Simulation summary

When the (100) surface of Ba(AsF6)(BF4) in Pnma (ending in 3 F over F, As and 3 F, from the bulk band edges) is calculated with r²SCAN, the E_vac − E_VBM is 11.08 eV.
We ran r²SCAN on SrP3(110) surface in C2/m, no. 12 (terminated by Sr over P, from the bulk band edges) and found that its E_vac − E_VBM is 3.62 eV.
We ran HSE06 on the (130) surface of CaFe5O7 in Cmcm (ending in CaO (out of CaO3) over 2 O, 2 Fe, 2 O (out of CaO3), 2 Fe, 2 O, 2 Fe, 2 O, 2 Fe, CaO3, 2 Fe, 2 O, 2 O, 2 Fe, CaO3 and 2 Fe, from the bulk band edges) and found that its E_vac − E_VBM is 4.21 eV.
We ran HSE06 on the (010) surface of Ba2ErCl7 in P21/c (ending in Cl over Er, from the bulk band edges) (remark: 4f levels left out) and found that its E_vac − E_VBM is 8.44 eV.